According to r²SCAN+rVV10, a (10-1) slab of BiSnBS4 [P2_1] (terminated by SnS over 2 S, from the bulk band edges) has an E_vac − E_CBM of 3.6 eV.
At the r²SCAN with HSE06 band edges level, Ni_{Zr} in NaCuZrS3 [Cmcm] (in the growth environment that most promotes this defect) shows an E_form (EF at midgap) of 1.02 eV.
According to DD-RSH-CAM, Ho_{Cd} in AgCuCdSiS4 [I-4] (remark: 4f levels left out) has a donor level (+1/0) above Ev of 2.64 eV and a donor level (+1/0) below Ec of 0.07 eV.
According to HSE06, Al on Hf's site next to Ca on Hf's site in monoclinic HfO2 [P21/c] (remark: the host may rearrange around Al_Hf–Ca_Hf(-1)) has a net magnetic moment of the defect with charge -1 of 0 μ_B.